Relaxed structures from a DFT study of these cases:
- a Si vacancy with added 3 H near the interface of SiO2 on 4H-SiC(11-20)
- a Si vacancy near the interface of SiO2 on 4H-SiC(11-20)

They can include metastable forms and reference structures, such as a clean host or a free molecule. Learned potentials proposed many of the starting structures, and made any amorphous part.

A periodic cell (C80H7O57Si105, charge -1), relaxed in r2SCAN:
249
Lattice="10.6618 0 0 0 10.0772 0 0.455 0.5969 26.1351" pbc="T T T"
C 8.104 2.116 0.515
Si 2.806 0.157 0.618
C 2.826 2.08 0.579
C 6.419 9.521 0.612
Si 8.12 0.213 0.71
Si 4.572 5.191 0.717
C 4.553 7.08 0.655
C 10.05 7.224 0.733
Si 6.345 7.626 0.66
Si 1.022 2.637 0.769
Si 6.33 2.727 0.765
C 0.934 4.533 0.771
C 6.338 4.599 0.807
Si 9.921 5.354 0.779
C 1.086 9.516 0.75
Si 1.175 7.672 0.885
Si 9.021 2.732 2.135
Si 0.127 0.174 2.223
Si 5.449 0.152 2.161
Si 3.698 2.671 2.184
C 3.685 4.555 2.233
C 7.271 7.11 2.215
Si 3.72 7.715 2.25
Si 9.047 7.774 2.232
C 3.675 9.619 2.189
C 9.015 9.661 2.221
C 5.462 2.041 2.25
C 0.12 2.058 2.257
C 9.028 4.623 2.257
Si 1.911 5.165 2.286
Si 7.249 5.226 2.304
C 1.983 7.036 2.365
Si 2.801 0.17 3.748
C 2.794 2.062 3.733
C 8.134 2.091 3.712
C 6.357 9.618 3.718
Si 8.129 0.198 3.757
Si 1.012 2.683 3.795
Si 6.351 2.685 3.781
C 1.017 4.565 3.811
C 6.349 4.575 3.805
Si 4.578 5.201 3.781
Si 9.909 5.215 3.802
C 4.612 7.102 3.77
C 9.915 7.118 3.776
Si 1.036 7.722 3.823
Si 6.38 7.734 3.765
C 1.028 9.612 3.758
Si 0.133 0.171 5.31
Si 5.465 0.169 5.286
C 0.128 2.062 5.321
C 5.464 2.062 5.308
Si 3.685 2.686 5.293
Si 9.016 2.698 5.293
C 3.687 4.576 5.31
C 9.018 4.584 5.317
Si 1.912 5.205 5.341
Si 7.242 5.209 5.336
C 1.922 7.102 5.343
C 7.253 7.107 5.304
Si 3.7 7.726 5.311
Si 9.024 7.736 5.317
C 3.689 9.615 5.287
C 9.013 9.628 5.292
Si 2.798 0.171 6.838
Si 8.129 0.176 6.842
C 2.794 2.064 6.828
C 8.127 2.07 6.83
C 4.584 7.103 6.838
C 9.914 7.109 6.846
Si 6.361 7.729 6.848
C 1.02 9.619 6.846
C 6.352 9.617 6.826
Si 1.015 2.69 6.868
Si 6.35 2.69 6.857
C 1.021 4.578 6.864
C 6.352 4.579 6.859
Si 4.577 5.207 6.857
Si 9.907 5.21 6.862
Si 1.027 7.729 6.872
C 5.458 2.066 8.388
C 10.789 2.07 8.404
Si 3.681 2.69 8.378
Si 9.011 2.703 8.393
C 3.679 4.578 8.382
C 9.029 4.588 8.375
Si 1.904 5.208 8.412
Si 7.252 5.205 8.403
C 1.916 7.106 8.397
C 7.25 7.105 8.376
Si 3.692 7.726 8.379
Si 9.027 7.727 8.393
C 3.683 9.615 8.372
C 9.015 9.617 8.373
Si 5.46 10.249 8.38
Si 10.789 10.254 8.395
C 2.79 2.061 9.903
C 8.118 2.057 9.915
Si 6.354 2.699 9.936
C 1.026 4.583 9.949
C 6.342 4.584 9.925
Si 4.589 5.202 9.919
C 4.588 7.098 9.896
C 9.918 7.109 9.923
Si 1.022 7.728 9.938
Si 6.366 7.726 9.919
C 1.013 9.624 9.932
C 6.344 9.616 9.912
Si 2.79 10.246 9.919
Si 8.119 10.261 9.911
Si 1.011 2.7 9.96
Si 9.886 5.196 9.983
Si 3.68 2.683 11.435
C 8.979 4.555 11.398
C 7.279 7.11 11.441
Si 3.704 7.712 11.429
C 9.001 9.647 11.442
C 5.453 2.069 11.479
C 10.778 2.091 11.516
Si 9.004 2.752 11.464
C 3.713 4.565 11.452
Si 1.948 5.207 11.474
Si 7.3 5.194 11.463
C 1.929 7.105 11.463
Si 9.041 7.767 11.45
C 3.682 9.602 11.452
Si 5.447 10.254 11.455
Si 10.779 10.276 11.476
C 2.758 2.027 12.918
H 9.881 6.18 12.861
C 4.649 7.039 12.903
C 8.085 2.048 13.002
Si 6.34 2.696 13.04
C 6.376 4.577 13.032
H 10.871 4.913 13.045
Si 4.608 5.159 13.003
C 9.949 7.254 13.008
Si 6.388 7.737 12.951
Si 1.081 7.762 13.014
C 1.01 9.637 13.013
C 6.306 9.63 12.989
Si 2.776 10.237 12.989
Si 8.084 10.24 12.981
Si 1.038 2.715 13.065
C 1.24 4.579 13.074
H 9.225 4.808 13.538
Si 3.579 2.598 14.441
Si 3.861 7.686 14.399
Si 8.954 2.7 14.474
Si 7.249 5.297 14.535
C 2.082 7.211 14.539
C 7.256 7.162 14.51
Si 9.012 7.726 14.541
C 3.728 9.526 14.483
C 8.978 9.58 14.479
Si 10.696 10.224 14.514
C 5.365 2.043 14.572
C 10.723 2.043 14.59
C 3.748 4.5 14.607
C 8.947 4.556 14.57
Si 2.029 5.324 14.614
Si 5.455 10.226 14.582
H 8.49 9.988 15.371
H 2.885 2.088 15.641
O 4.749 7.276 15.749
O 0.959 5.058 15.811
O 9.703 6.922 15.849
O 3.055 9.493 15.809
O 6.199 9.472 15.847
O 5.51 2.705 15.883
O 6.398 5.057 15.916
Si 10.012 5.308 15.889
O 0.555 9.465 15.87
O 8.479 2.273 16.014
O 0.364 2.428 16
Si 4.983 4.282 16.003
Si 6.29 7.823 15.972
Si 1.785 8.412 15.954
Si 9.715 2.801 16.951
O 9.622 4.421 17.219
O 4.32 4.588 17.441
O 6.927 7.498 17.441
O 1.665 7.617 17.353
O 9.739 2.076 18.367
Si 1.733 7.786 18.947
Si 7.157 8.136 18.918
Si 4.545 4.255 18.99
O 8.606 8.879 18.982
O 3.318 7.999 19.234
O 5.852 9.079 19.159
O 4.049 2.765 19.291
O 6.111 4.335 19.363
O 0.638 8.917 19.366
O 3.652 10.398 19.645
O 1.391 6.468 19.839
Si 9.325 2.113 19.918
O 3.719 5.264 19.921
Si 4.4 9.012 19.862
Si 9.838 9.208 20.005
O 7.768 2.455 20.133
O 1.717 2.034 20.249
O 7.184 7.098 20.155
Si 3.299 1.736 20.251
O 9.687 0.659 20.482
Si 6.879 3.696 20.637
O 10.154 3.202 20.773
Si 2.449 5.7 20.807
Si 0.985 2.988 21.328
O 7.745 4.867 21.321
O 1.712 4.422 21.448
O 9.727 8.391 21.388
O 4.608 8.642 21.422
Si 7.173 6.348 21.587
O 5.82 3.238 21.748
O 3.721 1.78 21.808
O 3.017 6.617 22.023
O 5.655 6.342 22.167
Si 4.414 7.36 22.389
Si 5.008 2.207 22.667
O 8.107 6.996 22.737
O 1.022 2.284 22.798
Si 8.989 8.346 22.817
O 5.905 0.92 22.984
O 7.994 9.576 23.126
Si 7.198 0.66 23.921
O 8.082 2.025 23.922
O 4.418 7.885 23.912
O 4.543 2.906 24.034
O 10.047 3.768 24.046
O 10.134 8.275 23.965
Si 0.864 3.126 24.169
O 2.229 4.016 24.34
O 7.597 4.561 24.428
Si 8.647 3.301 24.745
Si 3.644 3.665 25.124
Si 3.966 8.349 25.381
Si 10.304 8.978 25.405
O 6.478 10.47 25.376
O 4.32 5.097 25.527
Si 7.77 5.794 25.5
O 7.449 7.418 25.46
O 0.969 9.955 25.521
O 3.874 9.989 25.476
O 9.149 10.114 25.519
O 0.762 2.448 25.638
H 6.018 2.885 25.734
O 9.381 5.653 25.671
O 2.475 7.744 25.699
H 1.917 5.527 26.038

A periodic cell (C80H7O57Si105, net moment 1 μB), relaxed in r2SCAN:
249
Lattice="10.6618 0 0 0 10.0772 0 0.455 0.5969 26.1351" pbc="T T T"
C 8.106 2.119 0.516
Si 2.807 0.162 0.615
C 2.828 2.084 0.58
C 6.421 9.525 0.61
Si 8.122 0.217 0.706
Si 4.574 5.195 0.713
C 4.554 7.084 0.655
C 10.052 7.227 0.734
Si 6.346 7.63 0.656
C 1.088 9.52 0.75
Si 1.024 2.641 0.766
Si 6.333 2.73 0.762
C 0.936 4.537 0.772
C 6.339 4.602 0.807
Si 9.923 5.358 0.776
Si 1.177 7.676 0.882
Si 9.023 2.736 2.13
Si 0.128 0.178 2.218
Si 5.45 0.156 2.156
Si 3.7 2.675 2.18
C 3.687 4.559 2.233
C 7.272 7.114 2.215
Si 3.721 7.719 2.245
Si 9.049 7.778 2.227
C 3.677 9.623 2.19
C 9.016 9.665 2.222
C 5.464 2.045 2.251
C 0.122 2.062 2.258
C 9.029 4.627 2.26
Si 1.914 5.169 2.282
Si 7.251 5.23 2.3
C 1.985 7.04 2.366
Si 2.803 0.174 3.743
C 2.796 2.066 3.735
C 8.136 2.095 3.714
C 6.359 9.622 3.719
Si 8.13 0.202 3.752
Si 1.015 2.687 3.79
Si 6.353 2.689 3.777
C 1.019 4.568 3.812
C 6.351 4.579 3.806
Si 4.58 5.206 3.776
Si 9.913 5.22 3.798
C 4.614 7.106 3.77
C 9.917 7.121 3.777
Si 1.038 7.726 3.818
Si 6.381 7.738 3.759
C 1.03 9.616 3.759
Si 0.135 0.175 5.304
Si 5.467 0.173 5.28
C 0.131 2.066 5.322
C 5.466 2.066 5.31
Si 3.687 2.689 5.288
Si 9.019 2.7 5.286
C 3.69 4.58 5.312
C 9.02 4.587 5.322
Si 1.916 5.209 5.334
Si 7.244 5.215 5.329
C 1.924 7.106 5.344
C 7.255 7.111 5.305
Si 3.702 7.73 5.304
Si 9.026 7.741 5.31
C 3.691 9.619 5.287
C 9.015 9.632 5.293
Si 2.8 0.174 6.833
Si 8.13 0.179 6.835
C 2.797 2.068 6.83
C 8.129 2.074 6.832
Si 4.58 5.212 6.85
C 4.586 7.107 6.839
C 9.916 7.113 6.847
Si 6.361 7.734 6.84
C 1.022 9.623 6.847
C 6.353 9.622 6.827
Si 1.02 2.693 6.86
Si 6.351 2.693 6.851
C 1.025 4.581 6.867
C 6.355 4.582 6.861
Si 9.914 5.218 6.851
Si 1.031 7.735 6.866
C 5.46 2.069 8.39
C 10.791 2.073 8.406
Si 3.682 2.691 8.374
Si 9.016 2.698 8.382
C 3.687 4.58 8.385
C 9.025 4.587 8.38
Si 1.914 5.214 8.402
Si 7.249 5.215 8.393
C 1.919 7.11 8.398
C 7.252 7.11 8.378
Si 3.695 7.731 8.374
Si 9.027 7.735 8.382
C 3.685 9.619 8.374
C 9.017 9.623 8.374
Si 5.461 10.251 8.374
Si 10.793 10.256 8.39
C 2.79 2.064 9.906
C 8.117 2.062 9.912
Si 6.346 2.694 9.936
C 1.033 4.585 9.95
C 6.348 4.583 9.923
Si 4.582 5.209 9.919
Si 9.927 5.226 9.922
C 4.59 7.102 9.899
C 9.922 7.116 9.922
Si 1.034 7.737 9.935
Si 6.363 7.733 9.913
C 1.015 9.628 9.933
C 6.345 9.621 9.915
Si 2.794 10.248 9.918
Si 8.12 10.254 9.907
Si 1.015 2.697 9.955
C 8.911 4.504 11.286
Si 3.677 2.683 11.438
C 7.276 7.117 11.447
Si 3.706 7.716 11.432
Si 9.04 7.774 11.445
C 9.001 9.648 11.444
C 5.452 2.07 11.482
C 10.782 2.088 11.521
Si 9.003 2.667 11.471
C 3.714 4.566 11.456
Si 1.955 5.213 11.475
Si 7.225 5.224 11.473
C 1.931 7.107 11.464
C 3.682 9.605 11.455
Si 5.446 10.254 11.457
Si 10.787 10.266 11.479
C 2.759 2.026 12.922
H 9.906 6.175 12.885
C 4.647 7.039 12.907
C 8.081 2.041 13.005
Si 6.332 2.692 13.043
C 6.37 4.577 13.035
Si 4.596 5.162 13.013
C 9.945 7.251 12.998
Si 6.38 7.744 12.963
Si 1.088 7.762 13.018
C 1.01 9.634 13.017
C 6.302 9.632 12.994
Si 2.778 10.235 12.995
Si 8.08 10.228 12.989
Si 1.043 2.708 13.076
C 1.239 4.575 13.069
H 10.877 4.926 13.083
H 9.245 4.835 13.548
Si 3.579 2.594 14.449
Si 3.859 7.686 14.408
Si 8.955 2.689 14.478
Si 7.24 5.301 14.542
C 2.08 7.208 14.542
C 7.252 7.162 14.514
Si 9.007 7.722 14.544
C 3.724 9.526 14.49
C 8.979 9.574 14.48
Si 10.699 10.218 14.521
C 5.366 2.042 14.578
C 10.723 2.038 14.596
C 3.747 4.497 14.613
C 8.941 4.549 14.555
Si 2.033 5.323 14.62
Si 5.451 10.225 14.592
H 8.491 9.973 15.376
H 2.881 2.083 15.645
O 0.954 5.043 15.803
O 9.706 6.913 15.837
O 4.751 7.272 15.751
O 3.052 9.488 15.813
O 6.2 9.47 15.849
O 5.502 2.699 15.888
O 6.4 5.043 15.916
Si 10.012 5.301 15.891
O 0.553 9.457 15.873
O 8.468 2.274 16.008
O 0.353 2.422 16.004
Si 4.978 4.277 16.021
Si 6.289 7.823 15.988
Si 1.783 8.406 15.97
Si 9.702 2.791 16.961
O 9.602 4.416 17.205
O 4.316 4.588 17.448
O 6.936 7.49 17.443
O 1.659 7.601 17.356
O 9.724 2.072 18.372
Si 7.159 8.13 18.928
Si 4.541 4.255 19.005
Si 1.731 7.78 18.957
O 8.607 8.873 18.981
O 3.316 8.002 19.224
O 5.851 9.068 19.151
O 4.029 2.771 19.296
O 6.111 4.324 19.358
O 0.635 8.912 19.36
O 3.662 10.4 19.638
O 1.392 6.462 19.845
Si 9.319 2.107 19.931
O 3.726 5.278 19.926
Si 4.4 9.009 19.861
Si 9.837 9.201 20.008
O 7.763 2.448 20.14
O 7.186 7.09 20.16
Si 3.293 1.729 20.255
O 1.709 2.015 20.252
O 9.686 0.652 20.484
Si 6.874 3.691 20.642
O 10.154 3.198 20.773
Si 2.451 5.696 20.816
Si 0.985 2.978 21.33
O 7.741 4.86 21.325
O 1.721 4.409 21.443
O 9.726 8.382 21.388
O 4.606 8.636 21.418
Si 7.173 6.342 21.595
O 5.806 3.236 21.744
O 3.715 1.771 21.811
O 3.014 6.614 22.032
O 5.654 6.339 22.17
Si 4.413 7.358 22.39
Si 5.003 2.202 22.667
O 8.107 6.991 22.744
O 1.02 2.28 22.801
Si 8.99 8.342 22.819
O 5.906 0.918 22.982
O 7.997 9.573 23.127
Si 7.198 0.659 23.917
O 8.082 2.025 23.922
O 4.421 7.888 23.912
O 4.543 2.902 24.036
O 10.048 3.771 24.047
O 10.136 8.273 23.966
Si 0.863 3.126 24.169
O 2.228 4.016 24.342
O 7.596 4.561 24.429
Si 8.648 3.303 24.74
Si 3.645 3.667 25.12
Si 3.968 8.353 25.378
Si 10.307 8.98 25.401
O 6.48 10.472 25.376
O 4.321 5.098 25.527
Si 7.771 5.797 25.497
O 7.452 7.422 25.46
O 0.973 9.956 25.522
O 3.876 9.993 25.477
O 9.153 10.116 25.52
O 0.76 2.45 25.641
H 6.017 2.885 25.734
O 9.381 5.655 25.673
O 2.478 7.745 25.7
H 1.918 5.53 26.037

A periodic cell (C80H7O57Si105, net moment 1 μB), relaxed in r2SCAN:
249
Lattice="10.6618 0 0 0 10.0772 0 0.455 0.5969 26.1351" pbc="T T T"
C 8.105 2.117 0.514
Si 2.806 0.159 0.615
C 2.826 2.081 0.579
C 6.42 9.523 0.609
Si 8.121 0.215 0.706
Si 4.573 5.192 0.712
C 4.553 7.081 0.656
C 10.051 7.225 0.734
Si 6.345 7.627 0.655
C 1.087 9.517 0.75
Si 1.022 2.638 0.763
Si 6.331 2.728 0.76
C 0.935 4.534 0.769
C 6.338 4.6 0.805
Si 9.922 5.356 0.773
Si 1.176 7.673 0.882
Si 9.022 2.733 2.127
Si 0.127 0.176 2.218
Si 5.449 0.154 2.155
C 5.463 2.042 2.25
Si 3.699 2.672 2.179
C 3.686 4.556 2.232
C 7.271 7.112 2.214
Si 3.72 7.716 2.245
Si 9.048 7.775 2.226
C 3.676 9.62 2.189
C 9.016 9.662 2.221
C 0.121 2.06 2.256
C 9.028 4.624 2.255
Si 1.913 5.167 2.28
Si 7.25 5.227 2.297
C 1.984 7.037 2.366
Si 2.802 0.171 3.742
C 2.795 2.063 3.734
C 8.135 2.092 3.711
C 6.358 9.62 3.718
Si 8.129 0.199 3.751
Si 1.014 2.684 3.788
Si 6.352 2.686 3.775
C 1.018 4.566 3.81
C 6.35 4.576 3.803
Si 4.579 5.203 3.774
Si 9.911 5.217 3.793
C 4.613 7.103 3.77
C 9.916 7.119 3.776
Si 1.037 7.723 3.818
Si 6.38 7.736 3.758
C 1.029 9.613 3.759
Si 0.135 0.172 5.304
Si 5.466 0.17 5.279
C 0.13 2.063 5.321
C 5.465 2.063 5.308
Si 3.686 2.687 5.287
Si 9.018 2.697 5.283
C 3.689 4.577 5.31
C 9.019 4.584 5.314
Si 1.915 5.207 5.332
Si 7.243 5.211 5.326
C 1.923 7.103 5.343
C 7.254 7.108 5.304
Si 3.701 7.728 5.304
Si 9.025 7.738 5.309
C 3.69 9.617 5.288
C 9.015 9.629 5.293
Si 2.8 0.172 6.833
Si 8.13 0.175 6.834
C 2.797 2.066 6.829
C 8.127 2.069 6.828
Si 6.35 2.69 6.849
Si 4.578 5.209 6.848
Si 9.911 5.213 6.842
C 4.586 7.105 6.84
C 9.915 7.11 6.847
Si 6.361 7.731 6.84
C 1.022 9.62 6.847
C 6.353 9.619 6.827
Si 1.019 2.691 6.859
C 1.024 4.579 6.865
C 6.353 4.579 6.858
Si 1.03 7.732 6.866
C 5.459 2.067 8.389
C 10.792 2.071 8.405
Si 3.681 2.689 8.373
Si 9.015 2.693 8.375
C 3.686 4.578 8.384
C 9.022 4.581 8.362
Si 1.914 5.212 8.402
Si 7.247 5.211 8.387
C 1.919 7.109 8.4
C 7.252 7.107 8.378
Si 3.696 7.729 8.375
Si 9.027 7.733 8.383
C 3.685 9.618 8.375
C 9.017 9.62 8.375
Si 5.462 10.249 8.374
Si 10.793 10.254 8.391
C 2.792 2.064 9.907
C 8.118 2.06 9.912
Si 6.345 2.691 9.933
C 1.03 4.585 9.949
C 6.349 4.58 9.922
Si 4.585 5.207 9.917
Si 9.913 5.212 9.886
C 4.592 7.102 9.901
C 9.924 7.106 9.92
Si 1.034 7.735 9.936
Si 6.366 7.732 9.914
C 1.015 9.628 9.936
C 6.346 9.62 9.917
Si 2.795 10.248 9.919
Si 8.121 10.25 9.91
Si 1.016 2.697 9.954
C 8.959 4.543 11.334
Si 3.678 2.687 11.438
C 7.277 7.11 11.449
Si 3.712 7.72 11.434
C 5.454 2.073 11.484
C 10.779 2.094 11.521
Si 8.998 2.678 11.452
C 3.717 4.569 11.458
Si 1.958 5.22 11.476
Si 7.229 5.215 11.457
C 1.937 7.111 11.465
Si 9.045 7.739 11.454
C 3.684 9.609 11.458
C 9.006 9.637 11.454
Si 5.449 10.258 11.459
Si 10.787 10.267 11.482
H 9.524 4.947 12.164
C 2.751 2.041 12.924
C 4.653 7.045 12.912
C 8.092 2.058 13.003
Si 6.338 2.699 13.046
C 6.382 4.584 13.039
Si 4.604 5.166 13.017
C 9.958 7.331 13.033
Si 1.105 7.748 13.028
Si 6.389 7.748 12.966
C 1.009 9.637 13.022
C 6.31 9.638 12.996
Si 2.779 10.243 12.996
Si 8.087 10.237 12.996
Si 1.033 2.733 13.078
C 1.239 4.61 13.084
H 0.252 5.063 13.128
H 9.327 5.054 13.689
Si 3.867 7.696 14.412
Si 3.58 2.602 14.451
Si 8.973 2.734 14.466
C 7.255 7.173 14.526
C 3.729 9.536 14.491
C 8.979 9.589 14.495
Si 10.7 10.23 14.526
C 5.369 2.049 14.577
C 10.726 2.053 14.599
C 3.755 4.502 14.62
C 8.96 4.6 14.603
Si 2.045 5.333 14.638
Si 7.246 5.315 14.556
C 2.092 7.216 14.554
Si 9.011 7.724 14.579
Si 5.456 10.233 14.591
H 8.487 9.99 15.39
H 2.885 2.088 15.647
O 0.962 5.065 15.822
O 4.753 7.284 15.758
O 3.061 9.502 15.815
O 5.507 2.701 15.889
O 6.399 5.049 15.925
O 9.709 6.935 15.884
O 0.562 9.471 15.876
O 6.201 9.483 15.854
O 8.47 2.33 15.995
O 0.356 2.436 16.006
Si 4.982 4.278 16.026
Si 10.021 5.322 15.952
Si 6.289 7.836 15.996
Si 1.793 8.421 15.975
Si 9.707 2.802 16.968
O 9.639 4.421 17.264
O 6.936 7.501 17.449
O 1.668 7.616 17.36
O 4.316 4.586 17.452
O 9.705 2.047 18.361
Si 7.163 8.136 18.936
Si 4.544 4.251 19.008
Si 1.739 7.786 18.962
O 8.613 8.876 18.986
O 3.325 7.997 19.231
O 5.856 9.076 19.161
O 4.042 2.762 19.295
O 6.113 4.327 19.361
O 0.642 8.916 19.368
O 3.655 10.395 19.644
O 1.395 6.465 19.843
Si 9.316 2.101 19.925
O 3.723 5.266 19.931
Si 4.404 9.01 19.868
Si 9.843 9.203 20.014
O 7.761 2.445 20.141
O 1.713 2.025 20.246
O 7.188 7.092 20.163
Si 3.296 1.729 20.256
O 9.69 0.653 20.491
Si 6.876 3.69 20.643
O 10.154 3.2 20.755
Si 2.449 5.696 20.817
Si 0.981 2.982 21.323
O 7.744 4.859 21.325
O 1.71 4.415 21.447
O 9.729 8.38 21.391
O 4.61 8.636 21.425
Si 7.174 6.34 21.596
O 5.808 3.237 21.746
O 3.715 1.772 21.813
O 3.015 6.614 22.031
O 5.655 6.335 22.171
Si 4.415 7.355 22.392
Si 5.004 2.201 22.668
O 8.109 6.989 22.745
O 1.013 2.281 22.794
Si 8.99 8.34 22.821
O 5.907 0.916 22.98
O 7.997 9.571 23.127
Si 7.198 0.657 23.917
O 8.082 2.022 23.921
O 4.423 7.883 23.915
O 4.545 2.899 24.038
O 10.047 3.77 24.045
O 10.137 8.271 23.967
Si 0.862 3.124 24.164
O 2.228 4.012 24.338
O 7.595 4.559 24.427
Si 8.647 3.301 24.738
Si 3.644 3.665 25.119
Si 3.967 8.35 25.379
Si 10.306 8.979 25.402
O 6.479 10.47 25.375
O 4.319 5.096 25.526
Si 7.77 5.795 25.495
O 7.45 7.42 25.459
O 0.973 9.954 25.521
O 3.876 9.99 25.476
O 9.153 10.114 25.52
O 0.76 2.448 25.637
H 6.017 2.883 25.733
O 9.38 5.655 25.669
O 2.477 7.743 25.7
H 1.918 5.527 26.035

A periodic cell (C80H7O57Si105, charge +1), relaxed in r2SCAN:
249
Lattice="10.6618 0 0 0 10.0772 0 0.455 0.5969 26.1351" pbc="T T T"
C 8.109 2.121 0.517
Si 2.808 0.165 0.612
C 2.831 2.086 0.582
C 6.423 9.528 0.607
Si 8.124 0.22 0.703
Si 4.576 5.197 0.71
C 4.556 7.086 0.656
C 10.054 7.23 0.736
Si 6.347 7.633 0.652
C 1.09 9.522 0.749
Si 1.027 2.642 0.763
Si 6.336 2.733 0.76
C 0.938 4.539 0.774
C 6.341 4.604 0.808
Si 9.927 5.362 0.775
Si 1.179 7.678 0.88
Si 9.027 2.737 2.126
Si 0.13 0.181 2.214
Si 5.452 0.159 2.151
Si 3.703 2.677 2.176
C 3.689 4.561 2.235
C 7.274 7.117 2.216
Si 3.723 7.722 2.241
Si 9.05 7.781 2.223
C 3.678 9.625 2.19
C 9.018 9.667 2.223
C 5.467 2.047 2.253
C 0.125 2.065 2.259
C 9.031 4.628 2.265
Si 1.917 5.172 2.278
Si 7.253 5.234 2.296
C 1.987 7.042 2.367
Si 2.805 0.176 3.739
Si 8.131 0.203 3.748
C 2.799 2.068 3.737
C 8.138 2.097 3.716
C 6.361 9.625 3.72
Si 1.018 2.689 3.786
Si 6.357 2.692 3.774
C 1.022 4.571 3.814
C 6.353 4.581 3.807
Si 4.582 5.209 3.772
Si 9.918 5.224 3.795
C 4.615 7.108 3.772
C 9.919 7.124 3.779
Si 1.04 7.729 3.815
Si 6.383 7.741 3.754
C 1.031 9.618 3.759
Si 0.138 0.176 5.299
Si 5.467 0.174 5.275
C 0.133 2.067 5.323
C 5.468 2.068 5.312
Si 3.688 2.692 5.285
Si 9.023 2.7 5.282
C 3.692 4.582 5.313
C 9.021 4.587 5.331
Si 1.919 5.214 5.329
Si 7.246 5.22 5.325
C 1.926 7.108 5.345
C 7.257 7.114 5.307
Si 3.704 7.733 5.3
Si 9.027 7.744 5.306
C 3.692 9.622 5.288
C 9.017 9.634 5.295
Si 2.802 0.175 6.829
Si 8.13 0.179 6.83
C 2.798 2.07 6.831
C 8.129 2.074 6.832
Si 6.353 2.696 6.848
Si 4.58 5.216 6.846
Si 9.926 5.228 6.846
C 4.587 7.109 6.841
C 9.918 7.117 6.85
Si 6.361 7.737 6.835
C 1.024 9.625 6.848
C 6.354 9.624 6.828
Si 1.022 2.693 6.856
C 1.028 4.583 6.869
C 6.355 4.584 6.861
Si 1.035 7.739 6.862
C 5.457 2.069 8.389
C 10.792 2.074 8.406
Si 3.679 2.691 8.371
Si 9.02 2.693 8.376
C 3.69 4.58 8.386
C 9.014 4.581 8.382
Si 1.917 5.219 8.399
Si 7.245 5.224 8.388
C 1.92 7.112 8.4
C 7.252 7.114 8.38
Si 3.696 7.734 8.371
Si 9.027 7.738 8.379
C 3.685 9.621 8.376
C 9.018 9.626 8.374
Si 5.46 10.25 8.369
Si 10.796 10.256 8.385
C 2.788 2.065 9.906
C 8.109 2.062 9.901
Si 6.339 2.69 9.933
C 6.346 4.577 9.912
Si 4.572 5.217 9.924
Si 9.945 5.241 9.919
C 4.589 7.105 9.902
C 9.922 7.12 9.923
Si 1.039 7.741 9.934
Si 6.361 7.735 9.911
C 1.014 9.63 9.934
C 6.343 9.623 9.917
Si 2.794 10.248 9.916
Si 8.118 10.245 9.906
Si 1.015 2.695 9.951
C 1.035 4.585 9.95
C 8.869 4.476 11.219
Si 3.671 2.684 11.435
C 7.274 7.119 11.447
Si 3.705 7.718 11.434
Si 9.04 7.776 11.446
C 9 9.65 11.445
C 5.447 2.069 11.482
C 10.782 2.089 11.521
Si 9.004 2.647 11.475
C 3.71 4.567 11.458
Si 1.953 5.218 11.478
Si 7.209 5.237 11.48
C 1.93 7.11 11.465
C 3.68 9.606 11.457
Si 5.442 10.252 11.458
Si 10.789 10.264 11.478
C 2.756 2.026 12.923
H 9.914 6.173 12.884
C 4.645 7.041 12.91
C 8.073 2.041 13.005
Si 6.326 2.691 13.037
C 6.365 4.573 13.033
Si 4.59 5.164 13.017
C 9.943 7.251 12.996
Si 6.378 7.744 12.969
Si 1.089 7.764 13.02
C 1.007 9.636 13.018
C 6.3 9.632 12.995
Si 2.778 10.234 12.997
Si 8.077 10.224 12.993
Si 1.04 2.709 13.081
C 1.234 4.575 13.068
H 10.875 4.929 13.097
H 9.251 4.847 13.546
Si 3.86 7.685 14.417
Si 3.57 2.599 14.452
Si 8.954 2.69 14.481
C 8.939 4.55 14.546
Si 7.24 5.302 14.545
C 2.079 7.212 14.543
C 7.249 7.16 14.517
Si 9.005 7.719 14.547
C 3.719 9.529 14.497
C 8.978 9.573 14.481
Si 10.698 10.218 14.526
C 5.363 2.04 14.592
C 10.72 2.038 14.598
C 3.746 4.497 14.615
Si 2.032 5.326 14.625
Si 5.457 10.218 14.598
H 8.488 9.968 15.379
H 2.877 2.085 15.649
O 0.952 5.041 15.8
O 9.707 6.911 15.834
O 4.751 7.269 15.754
O 3.051 9.493 15.812
O 5.503 2.692 15.884
O 6.399 5.027 15.911
Si 10.011 5.3 15.895
O 0.553 9.458 15.874
O 6.203 9.466 15.852
O 8.461 2.275 16.003
O 0.344 2.423 16.001
Si 4.972 4.277 16.032
Si 6.29 7.819 16.003
Si 1.782 8.408 15.982
Si 9.693 2.787 16.967
O 9.591 4.413 17.198
O 6.943 7.479 17.445
O 1.658 7.596 17.358
O 4.311 4.582 17.453
O 9.715 2.067 18.372
Si 7.162 8.123 18.938
Si 4.539 4.253 19.017
Si 1.732 7.778 18.965
O 8.609 8.866 18.978
O 5.851 9.058 19.141
O 3.317 8.004 19.217
O 4.016 2.772 19.298
O 6.112 4.317 19.354
O 0.633 8.909 19.356
O 3.672 10.4 19.636
O 1.393 6.459 19.848
Si 9.316 2.101 19.938
O 3.73 5.285 19.927
Si 4.403 9.006 19.86
Si 9.837 9.195 20.011
O 7.76 2.442 20.142
O 7.186 7.085 20.166
Si 3.291 1.723 20.259
O 1.704 2.002 20.254
O 9.684 0.646 20.484
Si 6.873 3.687 20.643
O 10.155 3.195 20.772
Si 2.451 5.693 20.822
Si 0.985 2.971 21.33
O 7.74 4.854 21.326
O 1.726 4.399 21.44
O 9.726 8.375 21.388
O 4.61 8.629 21.415
Si 7.173 6.335 21.602
O 5.799 3.235 21.74
O 3.712 1.766 21.815
O 3.013 6.612 22.036
O 5.654 6.332 22.177
Si 4.415 7.354 22.391
Si 5.002 2.199 22.666
O 1.018 2.277 22.803
O 8.109 6.986 22.75
Si 8.991 8.337 22.82
O 5.908 0.917 22.98
O 8 9.57 23.13
Si 7.2 0.658 23.913
O 8.085 2.023 23.924
O 4.425 7.889 23.912
O 4.548 2.899 24.039
O 10.051 3.775 24.049
O 10.139 8.27 23.967
Si 0.864 3.125 24.167
O 2.229 4.016 24.344
O 7.596 4.561 24.43
Si 8.65 3.304 24.735
Si 3.647 3.668 25.116
Si 3.969 8.355 25.374
Si 10.31 8.982 25.398
O 6.481 10.474 25.376
O 4.322 5.099 25.528
Si 7.773 5.799 25.493
O 7.454 7.424 25.462
O 0.978 9.956 25.522
O 3.879 9.994 25.477
O 9.159 10.118 25.522
O 0.761 2.451 25.642
H 6.019 2.882 25.736
O 9.381 5.655 25.678
O 2.481 7.745 25.703
H 1.918 5.531 26.037
